Calculated properties

Formula, Space group, Case, Method, Remark, Result
Ti2Cu3, I4/mmm, -, DFT-PBEsol, -, magnetization M 0.17 μB/atom
Cl5GaH2, "P1, No. 1", -, DFT-r2SCAN, doubtful: it includes the strain energy of another functional's geometry, ΔE_f -0.92 eV per atom
Ga2In4SSe5, "P3m1, No. 156", -, HSE06+D3, -, unit-cell edge length a 3.901 angstrom; crystal density 5.130 g/cm^3; average distance from each atom to its closest neighbor 2.559 angstrom; shortest S nearest-neighbour distance 2.520 angstrom; maximum distance from S to its first-shell neighbors 2.520 angstrom
Ag2B, "P6_3/mmc, No. 194", -, DFT (LDA), -, mean atomic volume 13.3 A^3/atom
MoNbSi, "Pnma, No. 62", under an applied pressure of 5 GPa, DFT-PBEsol, -, mean atomic volume 14.9 A^3/atom
AuCu2In2NiTa2, "P-4m2, No. 115", -, optPBE-vdW, -, mean atomic volume 16.5 A^3/atom
Ag6Pd2SbSn3, "Pmm2, No. 25", -, DFT-HSE06, -, calculated band-gap energy 0.00 eV
Sn4ZnTe5, I4/mmm, -, DFT-r2SCAN, -, average DOS within approximately ±0.2 eV of the Fermi level 0.086 states/eV per atom
Mg3MnO4, "Pmmm, No. 47", -, DFT-r2SCAN, -, ΔE_f -2.68 eV per atom
Y5HfZn6, Immm, -, r2SCAN+D3(BJ), doubtful: it includes the strain energy of another functional's geometry, ΔE_f -0.34 eV per atom
Al13C2, "R-3m, No. 166", -, DFT-HSE06, -, calculated band-gap energy 0.00 eV
CsAlTe2, Immm, -, MS1, -, conduction-band effective mass 0.53 m0